DFT results

a-InGaZnO4 obtained at a quenching rate of 270 K ps⁻¹, O atom (bonded to 1 In, 1 Ga and 1 Zn; 3.74 Å from the defect) at interstitial H (charge -1; as a hydroxyl; nearest metals Zn at 2.3 Å, In at 2.5 Å, In at 2.6 Å, In at 2.7 Å and In at 2.9 Å) by HSE06 on r2SCAN geometries (remark: such values missed their lab check; a learned potential made the glass; metals trap two of the electrons, and in HSE06 such forms are almost never as stable as charge +1) → oxygen-17 quadrupolar coupling C_Q 5.17 MHz
amorphous multicomponent oxide with In, Ga and Zn cations in a mole ratio of 5:1:6, O atom (bonded to 2 In and 1 Zn; 3.53 Å from the defect) at an O vacancy (charge 0; the missing O was bonded to 2 In and 2 Zn; nearest metals In at 1.6 Å, Zn at 1.8 Å, Zn at 2.1 Å, In at 2.3 Å and Ga at 3.7 Å) by LAK on r2SCAN geometries (remark: such values missed their lab check; a learned potential made the glass) → oxygen-17 quadrupolar coupling C_Q 4.37 MHz
amorphous Ga2O3, O atom (bonded to 2 Ga; to 3 Ga without the defect; 3.30 Å from the defect) at interstitial H (charge -1; as a hydroxyl; nearest metals Ga at 2.2 Å, Ga at 2.7 Å, Ga at 3.0 Å, Ga at 3.2 Å and Ga at 3.3 Å) by HSE06 on r2SCAN geometries (remark: such values missed their lab check; a learned potential made the glass; metals trap two of the electrons, and in HSE06 such forms are almost never as stable as charge +1; includes a lasting rearrangement of the glass) → oxygen-17 quadrupolar coupling C_Q 6.60 MHz
amorphous multicomponent oxide with In, Ga and Zn cations in a mole ratio of 3:1:1, O atom (bonded to 3 In and 1 Ga at 1.81 to 2.29 Å), quenched sample no. 2, free of defects by r²SCAN (remark: such values missed their lab check; a learned potential made the glass) → oxygen-17 quadrupolar coupling C_Q -3.19 MHz, asymmetry ηQ of the quadrupole coupling tensor 0.24
amorphous multicomponent oxide with In, Ga and Zn cations in a mole ratio of 1:1:2, O atom (bonded to 1 Ga and 2 Zn; 3.81 Å from the defect) at an O vacancy holding two H (charge 0; as two H on metals; the missing O was bonded to 2 In and 2 Zn; nearest metals Zn at 2.1 Å, Zn at 2.2 Å, In at 2.2 Å, In at 2.5 Å and Zn at 3.5 Å) by LAK on r2SCAN geometries (remark: such values missed their lab check; a learned potential made the glass) → oxygen-17 quadrupolar coupling C_Q 4.20 MHz
amorphous multicomponent oxide with In, Ga and Zn cations in a mole ratio of 5:1:3, O atom (bonded to 2 In and 2 Zn; 2.58 Å from the defect) at interstitial H (charge -1; as H on metal; nearest metals Zn at 1.6 Å, Zn at 1.7 Å, Zn at 2.9 Å, In at 2.9 Å and Ga at 3.0 Å) by r²SCAN (remark: such values missed their lab check; a learned potential made the glass; usually not the lowest form at this charge) → oxygen-17 quadrupolar coupling C_Q -1.82 MHz, asymmetry ηQ of the quadrupole coupling tensor 0.58